Simulation summary

ordered TiSi<sub>0.5</sub>Ge<sub>0.5</sub> (P2/m), uniaxial [100] strain of -3.6%
functional: PBE
distance from silicon to the furthest atom in its first coordination sphere: 2.893 angstrom
average transverse strain: 0.889 %

ordered Si<sub>0.5</sub>Ge<sub>0.5</sub> (Cm), uniaxial [100] strain of +3%
functional: LDA
distance from silicon to the furthest atom in its first coordination sphere: 2.431 angstrom
average transverse strain: -0.658 %